Calculated properties

[PBEsol] PtZrSnSe6, Bi substituting for Sn in a sheet, 1 in 4: lattice parameter a = 6.454 angstrom, distance between the outermost atomic planes = 3.171 angstrom, average bond length at the dopant site (6 nearest neighbors) = 2.894 angstrom, ΔA_atom/A_atom = 0.837 %